DFT results

Crystal & Space group & System & Theory & Remark & Highest optical phonon frequency at Γ [cm^-1] \\
\hline
GeSi4 & I-4m2 & at 1.5 GPa & PET-OMAD-S (machine-learned potential) & without LO-TO splitting & 499 \\
orthorhombic SiHF₃ & Cmc2₁ & P = 1.5 GPa & r2SCAN+D3(BJ) & without LO-TO splitting & 2421 \\
tetragonal Zr₂SiAsTe₂ & P-4m2 & - & rVV10 & without LO-TO splitting & 318 \\
Cu2ZnSiS2Te2 & C2 & +0.75% biaxial strain in the (001) plane & HSE06 & without LO-TO splitting & 475 \\
trigonal ordered TiS₀.₅Se₁.₅ & P-3m1 & - & r2SCAN+rVV10 & without LO-TO splitting & 362 \\
cubic Yb₆LuScO₂ & Fm-3m & - & PBEsol & without LO-TO splitting & 238 \\
tetragonal Lu₈Si₅C & I-4 & - & PET-OMat-S (machine-learned potential) & without LO-TO splitting & 388 \\
tetragonal ZrPtGe₂ & P4/nmm & - & PBEsol & without LO-TO splitting & 229 \\